{"formula": "bare bixbyite In2O3(111)", "case": "ligand transfer O* + SOCl2 → O-SOCl* + Cl*, which hands Cl to a top In atom (originally bonded to 5 O), 1.78 nm² cell", "xc": "RPBE//r2SCAN+rVV10", "remark": "not checked against measurements", "adsorption energy before reaction (negative if bound) [eV]": -0.07}
{"formula": "amorphous SiO2 surface bearing 4.1 OH per square nanometre", "case": "etch step (*O)2SiF(OH) + HF(g) → (*O)2SiF2 + H2O(g) (HF replacing OH), starting geometry around one Si atom: Si-F bond of 1.59 Å, Si-O bonds of 1.59, 1.61 and 1.63 Å, in a cell of 1.45 nm²", "xc": "ωB97M-V//r2SCAN+rVV10", "remark": "not checked against measurements; one patch of a glass that a learned potential made; one site of one small amorphous model; the reference surface relaxed to a lower form; the surface is metastable, as it has a lower form", "adsorption energy before reaction (negative if bound) [eV]": -0.47, "ΔE (separated reactants → separated products) [eV]": -0.26, "final-state energy before desorption, relative to the separated reactants [eV]": -0.58, "desorption energy (E_des) of the gas-phase product [eV]": 0.32}